| crystal | space group | functional | remark | result |
|---|---|---|---|---|
| AlI₂Cl | Cmc2₁ | r²SCAN+D4 | - | V/N 40.2 Å³/atom |
| AuLi₃S₂ | Ibam | r2SCAN | - | theoretical Kane energy at the minimum direct band gap 0.27 eV |
| Ti₃La₂O₉ | P3̄c1 | r2SCAN | without LO-TO splitting | highest optical phonon frequency at Γ 861 cm⁻¹ |
| Mg₄Li₂O₅ | P3̄m1 | a calculation of effective masses (r²SCAN on HSE06's structure, without spin-orbit coupling) | - | smallest principal effective mass of holes 2.67 m_e; mh* along the heaviest direction 4.05 m_e; VB1–VB2 splitting at the VBM 0.00 eV; closest approach in energy of the next band to the lowest conduction band in the vicinity of the CBM 1.15 eV; minimum energy spacing between the highest and second-highest valence bands near the band edge 0.00 eV |